RPBE run on Al on the Ni site at the CSL interface between Si-terminated NiSi2(111) and Ta-terminated TaN(0001) in the WC structure, 1 solute per 0.88 nm², 7:12 surface unit cell match, twist angle 10.9°, TaN strain -1% and -1% (remark: the same calculation in r2SCAN missed its lab check; an idealized interface, with no sites tried inside the TaN; the conductor would break within itself first) finished: Rice-Wang strengthening energy per solute atom (positive = strengthening, negative = embrittling), solute remaining on the TaN surface = 0.51 eV
RPBE run on W-for-Al substitution at the NiAl(110)‖bcc-Ta(110) coincidence interface, one solute atom per 0.70 nm², with Ta strained 0.1% and 0.1% to fit a 2:3 surface-cell match at 0° rotation (remark: the same calculation in r2SCAN missed its lab check; an idealized interface, with no sites tried inside the Ta; the conductor would break within itself first) finished: ΔW_sep per solute atom (Rice-Wang), solute on the Ta fracture surface, negative for embrittlement = 2.13 eV